Calculated properties

Sc5Sn3Si (P63/mcm), 119Sn Mössbauer spectrum by r2SCAN → isomer shift at Sn nuclei (CaSnO3 or SnO2 standard) 1.84 mm/s, quadrupole splitting ΔE_Q of Sn -0.96 mm/s, EFG V_zz (Sn) 10.1 ×10²¹ V/m²